amorphous SiO₂ with 4.1 OH per 100 Å² of surface, reaction O-H* + Mo(cht)(CO)3 → O-Mo(CO)3(cht·H)* (Mo(cht)(CO)3 = tricarbonyl(cycloheptatriene)molybdenum) at a full inhibitor layer of trimethoxy(propyl)silane (bound by Si(nPr)(OMe)3 + H* → SiC5H13O2* + CH4O; 2.8 per nm²), less one molecule per cell,, A = 1.45 nm², P = 10 Pa by transition-state theory on optB88-vdW//r²SCAN+rVV10 (remark: not checked against measurements; an unconfirmed saddle; one patch of a glass that a learned potential made; the slab has a lower form; with estimated vibrations) => log10 of the forward rate constant from the adsorbed state (s⁻¹) at 250 °C -0.6